DFT results

At the hybrid DFT (HSE06) level, a nearest-neighbor N(i)–Cl(C) pair in 4H-silicon carbide (4H polytype, charge -1, spin 1/2, on the hexagonal site of C, about Cs symmetry, nucleus: Cl with 3 Si at 1.94 to 2.41 Å and 1 N at 2.16 Å, part of the defect, 1.94 Å from the atom with the most spin) (remark: the isotropic part lacks core polarization; in a test radical the isotropic part was over 25% off the all-electron value) shows a smallest-magnitude principal value of the ³⁵Cl hyperfine tensor of 20.6 MHz, a ³⁵Cl principal hyperfine coupling constant of intermediate magnitude of 20.8 MHz and a largest-magnitude principal component of A(³⁵Cl) of 29.7 MHz.